Compound  Symmetry  Functional  Result
Bi2CoRuO8  Cmmm  r²SCAN+U  square root of the per-axis mean-square displacement (MSD) of Bi at 0 K 0.028 Å; square root of the per-axis mean-square displacement (MSD) of Co at 0 K 0.040 Å; square root of the per-axis mean-square displacement (MSD) of Ru at 0 K 0.030 Å; square root of the per-axis mean-square displacement (MSD) of O at 0 K 0.058 Å
Bi4SnSe7  P-3m1  r²SCAN+rVV10  square root of the per-axis mean-square displacement (MSD) of Bi at 0 K 0.037 Å; square root of the per-axis mean-square displacement (MSD) of Sn at 0 K 0.045 Å; square root of the per-axis mean-square displacement (MSD) of Se at 0 K 0.045 Å
Be2MgSe3  Cc  r2SCAN  square root of the per-axis mean-square displacement (MSD) of Mg at 0 K 0.058 Å; square root of the per-axis mean-square displacement (MSD) of Be at 0 K 0.070 Å; square root of the per-axis mean-square displacement (MSD) of Se at 0 K 0.041 Å
CuMgP  Pnma  r2SCAN  square root of the per-axis mean-square displacement (MSD) of Mg at 0 K 0.058 Å; square root of the per-axis mean-square displacement (MSD) of Cu at 0 K 0.050 Å; square root of the per-axis mean-square displacement (MSD) of P at 0 K 0.048 Å
CaF4Fe  C2/c  r²SCAN+U  square root of the per-axis mean-square displacement (MSD) of Ca at 0 K 0.047 Å; square root of the per-axis mean-square displacement (MSD) of Fe at 0 K 0.045 Å; square root of the per-axis mean-square displacement (MSD) of F at 0 K 0.064 Å
HfSb  P2_13  r2SCAN  square root of the per-axis mean-square displacement (MSD) of Hf at 0 K 0.030 Å; square root of the per-axis mean-square displacement (MSD) of Sb at 0 K 0.034 Å
Ni2S2Tl  I4/mmm  r2SCAN  square root of the per-axis mean-square displacement (MSD) of Tl at 0 K 0.050 Å; square root of the per-axis mean-square displacement (MSD) of Ni at 0 K 0.050 Å; square root of the per-axis mean-square displacement (MSD) of S at 0 K 0.055 Å
barium ditelluride  I4/mcm  r²SCAN+rVV10  square root of the per-axis mean-square displacement (MSD) of Ba at 0 K 0.042 Å; square root of the per-axis mean-square displacement (MSD) of Te at 0 K 0.044 Å
nitrogen tetroxide  P2_1/c  r²SCAN+rVV10  square root of the per-axis mean-square displacement (MSD) of N at 0 K 0.069 Å; square root of the per-axis mean-square displacement (MSD) of O at 0 K 0.085 Å
nickel sulphate  P2_1/m  r²SCAN+U+rVV10  square root of the per-axis mean-square displacement (MSD) of Ni at 0 K 0.044 Å; square root of the per-axis mean-square displacement (MSD) of S at 0 K 0.041 Å; square root of the per-axis mean-square displacement (MSD) of O at 0 K 0.058 Å
Ba4Cu3O9Sn  Pm-3n  r2SCAN  square root of the per-axis mean-square displacement (MSD) of Ba at 0 K 0.035 Å; square root of the per-axis mean-square displacement (MSD) of Cu at 0 K 0.039 Å; square root of the per-axis mean-square displacement (MSD) of Sn at 0 K 0.029 Å; square root of the per-axis mean-square displacement (MSD) of O at 0 K 0.061 Å
mercury pyroantimonate pyrochlore  -  r2SCAN  square root of the per-axis mean-square displacement (MSD) of Hg at 0 K 0.033 Å; square root of the per-axis mean-square displacement (MSD) of Sb at 0 K 0.028 Å; square root of the per-axis mean-square displacement (MSD) of O at 0 K 0.056 Å
F6MgSb  R-3  r2SCAN  square root of the per-axis mean-square displacement (MSD) of Mg at 0 K 0.053 Å; square root of the per-axis mean-square displacement (MSD) of Sb at 0 K 0.037 Å; square root of the per-axis mean-square displacement (MSD) of F at 0 K 0.072 Å
MgAl2TeS6  C2/c  r2SCAN  square root of the per-axis mean-square displacement (MSD) of Mg at 0 K 0.062 Å; square root of the per-axis mean-square displacement (MSD) of Al at 0 K 0.053 Å; square root of the per-axis mean-square displacement (MSD) of Te at 0 K 0.040 Å; square root of the per-axis mean-square displacement (MSD) of S at 0 K 0.055 Å
barium cobalt tantalate  P-3m1  r²SCAN+U  square root of the per-axis mean-square displacement (MSD) of Ba at 0 K 0.035 Å; square root of the per-axis mean-square displacement (MSD) of Co at 0 K 0.040 Å; square root of the per-axis mean-square displacement (MSD) of Ta at 0 K 0.026 Å; square root of the per-axis mean-square displacement (MSD) of O at 0 K 0.058 Å
SSc2Si  R-3m  r2SCAN  square root of the per-axis mean-square displacement (MSD) of Sc at 0 K 0.046 Å; square root of the per-axis mean-square displacement (MSD) of Si at 0 K 0.049 Å; square root of the per-axis mean-square displacement (MSD) of S at 0 K 0.048 Å
BFe4Gd  P6/mmm  r2SCAN  square root of the per-axis mean-square displacement (MSD) of Gd at 0 K 0.032 Å; square root of the per-axis mean-square displacement (MSD) of Fe at 0 K 0.039 Å; square root of the per-axis mean-square displacement (MSD) of B at 0 K 0.059 Å
CaZn  Cmcm  r2SCAN  square root of the per-axis mean-square displacement (MSD) of Ca at 0 K 0.058 Å; square root of the per-axis mean-square displacement (MSD) of Zn at 0 K 0.053 Å
O4Sr2V  P2_1/c  r²SCAN+U  square root of the per-axis mean-square displacement (MSD) of Sr at 0 K 0.041 Å; square root of the per-axis mean-square displacement (MSD) of V at 0 K 0.039 Å; square root of the per-axis mean-square displacement (MSD) of O at 0 K 0.064 Å
AgAlHg2Te4  I-42m  r²SCAN+rVV10  square root of the per-axis mean-square displacement (MSD) of Ag at 0 K 0.054 Å; square root of the per-axis mean-square displacement (MSD) of Hg at 0 K 0.048 Å; square root of the per-axis mean-square displacement (MSD) of Al at 0 K 0.056 Å; square root of the per-axis mean-square displacement (MSD) of Te at 0 K 0.043 Å
Cl2Fe2O4Sr3  I4/mmm  r²SCAN+U  square root of the per-axis mean-square displacement (MSD) of Sr at 0 K 0.041 Å; square root of the per-axis mean-square displacement (MSD) of Fe at 0 K 0.041 Å; square root of the per-axis mean-square displacement (MSD) of O at 0 K 0.061 Å; square root of the per-axis mean-square displacement (MSD) of Cl at 0 K 0.058 Å
Sr3CaRhO6  R-3c  r2SCAN  square root of the per-axis mean-square displacement (MSD) of Sr at 0 K 0.039 Å; square root of the per-axis mean-square displacement (MSD) of Ca at 0 K 0.044 Å; square root of the per-axis mean-square displacement (MSD) of Rh at 0 K 0.030 Å; square root of the per-axis mean-square displacement (MSD) of O at 0 K 0.057 Å
BrHORb2  P2_1/m  r²SCAN+rVV10  square root of the per-axis mean-square displacement (MSD) of Rb at 0 K 0.055 Å; square root of the per-axis mean-square displacement (MSD) of O at 0 K 0.079 Å; square root of the per-axis mean-square displacement (MSD) of H at 0 K 0.161 Å; square root of the per-axis mean-square displacement (MSD) of Br at 0 K 0.057 Å
BiO4Sc  P2/c  r2SCAN  square root of the per-axis mean-square displacement (MSD) of Bi at 0 K 0.027 Å; square root of the per-axis mean-square displacement (MSD) of Sc at 0 K 0.041 Å; square root of the per-axis mean-square displacement (MSD) of O at 0 K 0.056 Å
Mg2O8Sn3  P6_3mc  r2SCAN  square root of the per-axis mean-square displacement (MSD) of Mg at 0 K 0.051 Å; square root of the per-axis mean-square displacement (MSD) of Sn at 0 K 0.031 Å; square root of the per-axis mean-square displacement (MSD) of O at 0 K 0.053 Å
superfluorous phase B (F4Mg10O14Si3)  -  r2SCAN  square root of the per-axis mean-square displacement (MSD) of Mg at 0 K 0.048 Å; square root of the per-axis mean-square displacement (MSD) of Si at 0 K 0.039 Å; square root of the per-axis mean-square displacement (MSD) of O at 0 K 0.050 Å; square root of the per-axis mean-square displacement (MSD) of F at 0 K 0.057 Å
AlNO2Zn2  Cmc2_1  r2SCAN  square root of the per-axis mean-square displacement (MSD) of Zn at 0 K 0.042 Å; square root of the per-axis mean-square displacement (MSD) of Al at 0 K 0.043 Å; square root of the per-axis mean-square displacement (MSD) of O at 0 K 0.052 Å; square root of the per-axis mean-square displacement (MSD) of N at 0 K 0.050 Å
AuLi3S2  Ibam  r2SCAN  square root of the per-axis mean-square displacement (MSD) of Li at 0 K 0.095 Å; square root of the per-axis mean-square displacement (MSD) of Au at 0 K 0.039 Å; square root of the per-axis mean-square displacement (MSD) of S at 0 K 0.055 Å
zirconium pyroarsenate  C2/c  r2SCAN  square root of the per-axis mean-square displacement (MSD) of Zr at 0 K 0.035 Å; square root of the per-axis mean-square displacement (MSD) of As at 0 K 0.037 Å; square root of the per-axis mean-square displacement (MSD) of O at 0 K 0.063 Å
strontium azide  Fddd  r2SCAN  square root of the per-axis mean-square displacement (MSD) of Sr at 0 K 0.043 Å; square root of the per-axis mean-square displacement (MSD) of N at 0 K 0.071 Å
AuBNi3Y  P6/mmm  r2SCAN  square root of the per-axis mean-square displacement (MSD) of Y at 0 K 0.041 Å; square root of the per-axis mean-square displacement (MSD) of Ni at 0 K 0.041 Å; square root of the per-axis mean-square displacement (MSD) of Au at 0 K 0.030 Å; square root of the per-axis mean-square displacement (MSD) of B at 0 K 0.058 Å
Ag3LaP2S8  C2/c  r2SCAN  square root of the per-axis mean-square displacement (MSD) of Ag at 0 K 0.053 Å; square root of the per-axis mean-square displacement (MSD) of La at 0 K 0.040 Å; square root of the per-axis mean-square displacement (MSD) of P at 0 K 0.049 Å; square root of the per-axis mean-square displacement (MSD) of S at 0 K 0.058 Å